Computed values

PBEsol gives NbSiC2 (P3m1) a unit-cell parameter a of 3.207 Å and a lattice parameter c of 16.36 Å.
PBE0@PBE gives ordered Ga0.2Al0.8Sb (Imm2) a calculated lowest direct bandgap of 2.297 eV. Experiment gives Ga0.2Al0.8Sb (alloy, F-43m) a band gap of 1.49 eV (300 K, cast ingot, p-type 8.6e17 to 2.8e18 cm-3, optical).
PBEsol gives a free-standing 2D crystal of 1T-titanium diselenide (1 layer) an E_vac − EF of 5.37 eV.
PBEsol gives RhCuAl4 (I422) a calculated band gap of 0.00 eV.